Computed values

Calculations on TiO$_2$(110) (rutile, initially clean) + 3.5 HF(ads) per nm² (A = 1.15 nm² per surface cell) with r²SCAN+rVV10 (remark: a rebuilt layer, which a real surface needn't reach; from a provisional projection; sensitive to the slab's thickness) yield a mean ICOHP of the intact back bonds to O before the modification (surface Ti bonded to 1 F of the added atoms) of -4.09 eV and a mean ICOHP of the intact back bonds to O after the modification (surface Ti bonded to 1 F of the added atoms) of -4.21 eV.
Calculations on a rearranged, otherwise clean β-Ga$_2$O$_3$(010) slab with HCl adsorbed at an areal density of 15.3 nm⁻² (A = 1.37 nm² per surface cell) with r²SCAN+rVV10 (remark: a rebuilt layer, which a real surface needn't reach; from a provisional projection) yield a mean ICOHP of the intact back bonds to O before the modification (lifted surface Ga bonded to 2 Cl of the added atoms) of -5.23 eV and a mean ICOHP of the intact back bonds to O after the modification (lifted surface Ga bonded to 2 Cl of the added atoms) of -5.09 eV.